DFT results

* Si2GeAl (Cm, No. 8): LDA density of states within about 0.2 eV of the Fermi level 0.341 states/eV per atom, mean Fermi velocity 8.922 10⁵ m/s
* L12 PdPt3, lattice fixed to that of Pt3Ag: optB86b-vdW density of states within about 0.2 eV of the Fermi level 1.935 states/eV per atom
* InIrRuHf (F-43m, No. 216): LDA density of states within about 0.2 eV of the Fermi level 0.118 states/eV per atom
* Ni2AuTa (I4/mmm, No. 139): LDA density of states within about 0.2 eV of the Fermi level 1.033 states/eV per atom, mean Fermi velocity 1.899 10⁵ m/s
* In2Sr4CaBaO2 (I4/mmm, No. 139), +3.38% shear deformation between [001] and [100]: optB88-vdW density of states within about 0.2 eV of the Fermi level 0.826 states/eV per atom
* rhombohedral perovskite CuLaO3, (10-10) plane strained biaxially by -1.5%, remaining dimensions unchanged: SCAN density of states within about 0.2 eV of the Fermi level 0.248 states/eV per atom
* Zr6Ge2Al (P-62m, No. 189): HSE06 density of states within about 0.2 eV of the Fermi level 0.655 states/eV per atom
* AgPtNb6 (Pm-3, No. 200): r2SCAN density of states within about 0.2 eV of the Fermi level 1.143 states/eV per atom